Simulation summary

* Ge1 Pb2 S4 Sn1 in Pm, 2D form, 1 layer: rev-vdW-DF2 E_f -0.5 eV atom⁻¹
* As1 Ni6 P2 in P-6: r2SCAN (remark: doubtful: it includes the strain energy of another functional's geometry) E_f -0.4 eV atom⁻¹
* Mo1 N1 W1 in R3m: r2SCAN (remark: doubtful: it includes the strain energy of another functional's geometry) E_f -0.2 eV atom⁻¹
* C5 Ge3 Si4 Sn4 in Pm: r2SCAN+SOC (remark: doubtful: it includes the strain energy of another functional's geometry) E_f 0.5 eV atom⁻¹
* CuPt-ordered InAlP2 in R3m: PBEsol E_f -0.4 eV atom⁻¹
* Pt1 Te1 in R-3m: PET-OMAD-S (machine-learned potential) (remark: doubtful: it includes the strain energy of another functional's geometry) E_f -0.3 eV atom⁻¹
* As1 Ga1 In1 N1 in P3m1: LDA E_f 0.1 eV atom⁻¹
* TiNbC2 in P4/mmm: SevenNet-l3i5 (machine-learned potential) E_f -0.7 eV atom⁻¹
* Hf2 Mo1 Si8 Ti1 in P2: SevenNet-0 (machine-learned potential) E_f -0.6 eV atom⁻¹
* Pb2 S1 Se1 in R-3m: PBE E_f -0.6 eV atom⁻¹
* Hf1 S1 Se1 in P3m1: PET-MAD-S 1.6+D3(BJ) (machine-learned potential) E_f -1.7 eV atom⁻¹
* scandium aluminate (ScAlO3) in Cm: PBE (remark: doubtful: it includes the strain energy of another functional's geometry) E_f -3.1 eV atom⁻¹
* orthorhombic TiNiSi: PBEsol E_f -0.9 eV atom⁻¹
* Al1 In1 N1 Sb1 in P3m1: r2SCAN+D3(BJ) (remark: doubtful: it includes the strain energy of another functional's geometry) E_f -0.1 eV atom⁻¹
* Mo1 Si6 W2 in C222: PBE (remark: doubtful: it includes the strain energy of another functional's geometry) E_f -0.3 eV atom⁻¹
* Ge2Sb2Se5 in P-3m1, sheet, 1 layer: rev-vdW-DF2 E_f -0.2 eV atom⁻¹